First-principles data

formula; symmetry; system; theory; remark; ε(+/0) − Ev [eV]; Ec − ε(+/0) [eV]
Ag₂O₉Ti₄; C2/m, #12; fluorine-for-oxygen substitution, on the 4i (0.48, 0, 0.14) site; r²SCAN with HSE06 band edges; further charges may be stable; 2.60; 0.57